Computed values

At the r²SCAN-D4/SMD//B3LYP-D4 with no outer waters level, the reaction [Zn(H2O)6]²⁺(aq) + I⁻(aq) ⇌ [ZnI(H2O)5]⁺(aq) + H2O (remark: the same calculation in ωB97M-V/SMD missed its lab check; the method's mean absolute error on like measurements is 8.8 log units) shows a log stability constant (log₁₀ K) at 25 °C of 3.3.